Formula; System; Method; Remark; Electronic energy of the triplet relative to the quintet [eV]
gaseous Co(NH2)(iPr-amd)⁺; quintet, cation of: amido(N,N'-diisopropylacetamidinato)cobalt; PBE0-D3(BJ)//ωB97X-D3(BJ); "the triplet is spin-contaminated, so the true gap may differ much; a ground state's spin is unsure"; 0.09